Calculated properties

thermal ALD of CoSi on Co/Si-terminated CoSi(100) from Co(CH2CHCH2)(CO)3, then SiCl4, then H2 (doses: 10 Pa for 2 s then 100 Pa for 10 s then 100 Pa for 10 s, with 5 s purges) was studied in a mean-field microkinetic model on RPBE//rev-vdW-DF2 (worse than guessing on published processes) (remark: this model missed its lab check; growth from the precursor alone may be false; the model has no sink for the precursor's carbon, so any that stays limits growth; no growth of CoSi, with solid C favoured; that may be false, as this functional puts deposition too far uphill; not yet steady), where its net growth per cycle (GPC) of Co at 100 °C equals 0.0064 atoms/nm² and its net growth per cycle (GPC) of Si at 100 °C equals 0.00 atoms/nm².

Within a mean-field microkinetic model on RPBE//rev-vdW-DF2 (worse than guessing on published processes), the thermal ALD cycle Co(acac)2 → SiHCl₃ → H₂ for CoSi₂ on the Si-terminated (111) face of CoSi₂ (doses: 10 Pa for 2 s then 100 Pa for 10 s then 100 Pa for 10 s, with 5 s purges, acac: acetylacetonate) (remark: this model missed its lab check; growth from the precursor alone may be false; the model has no sink for the precursor's carbon, so any that stays limits growth; some by-products' volatility is assumed; saturation is unsure, as dense layers rebuild the surface; no growth of CoSi2; that may be false, as this functional puts deposition too far uphill) is found to have a net growth per cycle (GPC) of Co at 100 °C of 0.00 atoms/nm², a net growth per cycle (GPC) of Si at 100 °C of 0.00 atoms/nm², a net growth per cycle (GPC) of Co at 200 °C of 0.00 atoms/nm², a net growth per cycle (GPC) of Si at 200 °C of 0.00 atoms/nm², a net growth per cycle (GPC) of Co at 300 °C of 0.00 atoms/nm² and a net growth per cycle (GPC) of Si at 300 °C of 0.00 atoms/nm².